When the (110) surface of SiB3 in Imma (ending in half a plane of B over Si and 2 B, from the bulk band edges) is calculated with DFT (r2SCAN), the ionisation energy is 5.16 eV.
When the (001) surface of KHgSbS3 in C2/c (ending in K over Sb, from the bulk band edges) is calculated with hybrid DFT (HSE06), the ionisation energy is 4.82 eV.
When the (013) Mg6Sn2Ge surface in Immm (Mg termination above 2 Mg, from the bulk band edges) is calculated with hybrid DFT (HSE06), the ionisation energy is 3.29 eV.
We ran DFT (r2SCAN) on the (10-1) Cu2WO5 surface in C2/m (O termination above O, from the bulk band edges) and found that its ionisation energy is 6.92 eV.
We ran r2SCAN+rVV10 on the (010) Ba2InSbSe5 surface in Cmc21 (Se termination above Se, from the bulk band edges) and found that its ionisation energy is 5.60 eV.
When the (010) ZnBe2S3 surface in Fdd2 (ZnBeS2 termination above S, from the bulk band edges) is calculated with DFT (r2SCAN), the ionisation energy is 6.44 eV.
We ran DFT (r2SCAN) on the (100) surface of Heusler Ru2TiSn in Fm-3m (ending in half a plane of Ru over TiSn, from the bulk band edges) and found that its ionisation energy is 3.13 eV.
When the (010) K2PdS8O26 surface in P-1 (O termination above O and O, from the bulk band edges) is calculated with hybrid DFT (HSE06), the ionisation energy is 8.93 eV.
When the (010) MnAl2Se2S2 surface in C2 (a half layer of Al termination above 2 Se, from the bulk band edges) is calculated with hybrid DFT (HSE06), the ionisation energy is 7.97 eV.
We ran DFT (r2SCAN) on the (010) IrSiSe surface in P21/c (Si termination above Se, from the bulk band edges) and found that its ionisation energy is 5.81 eV.
We ran DFT (r2SCAN) on the (100) CuAu-ordered Ga0.5Al0.5As surface in P-4m2 (AlAs termination above GaAs, from the bulk band edges) and found that its ionisation energy is 5.30 eV.
When the (001) surface of LiMo3O4(PO4)3 in P-1 (ending in O over O, from the bulk band edges) is calculated with r2SCAN+U, the ionisation energy is 8.50 eV.
We ran hybrid DFT (HSE06) on the (20-1) surface of Y2Si9B36C in Cm (ending in half a plane of Y over Si, from the bulk band edges) and found that its ionisation energy is 5.15 eV.
We ran r2SCAN+U on the (01-12) BaNi3V2O8(OH)2 surface in R-3m (H termination above a half layer of Ni and O, from the bulk band edges) and found that its ionisation energy is 5.49 eV.
When the (100) surface of celestine (SrSO4) (O termination above S, 2 O and Sr, from the bulk band edges) is calculated with hybrid DFT (HSE06), the ionisation energy is 10.27 eV.
When the (111) YWO4 surface in Cmmm (O termination above O and YW, from the bulk band edges) is calculated with hybrid DFT (HSE06), the ionisation energy is 4.94 eV.
We ran DFT (r2SCAN) on the (001) CaHfSi2O7 surface in C2 (a half layer of O termination above Si, from the bulk band edges) and found that its ionisation energy is 10.55 eV.
We ran hybrid DFT (HSE06) on the (100) Cu6TaNbS8 surface in P-4m2 (a half layer of Cu2S2 termination above CuNbS2, Cu2S2 and CuTaS2, from the bulk band edges) and found that its ionisation energy is 5.55 eV.
We ran DFT (r2SCAN) on the (001) surface of CdAsP in I212121 (ending in P over 2 Cd, from the bulk band edges) and found that its ionisation energy is 5.35 eV.
When the (010) Ag5VS4F2 surface in Amm2 (Ag2F termination above S, from the bulk band edges) is calculated with DFT (r2SCAN), the ionisation energy is 5.86 eV.
When the (01-1) Ag3Cu3P2S8 surface in P1 (AgS termination above AgS and Cu, from the bulk band edges) is calculated with hybrid DFT (HSE06), the ionisation energy is 5.65 eV.
When the (001) surface of Pr2Ti2O5S2 in I4/mmm (ending in S over Pr, from the bulk band edges) is calculated with hybrid DFT (HSE06) (remark: 4f levels left out), the ionisation energy is 6.72 eV.
When the (100) zircon ErVO4 surface (O termination above ErVO2, from the bulk band edges) is calculated with hybrid DFT (HSE06) (remark: 4f levels left out), the ionisation energy is 8.77 eV.
We ran hybrid DFT (HSE06) on the (100) CuAu-I ordered In0.5Ga0.5As surface (InAs termination above GaAs, from the bulk band edges) and found that its ionisation energy is 5.05 eV.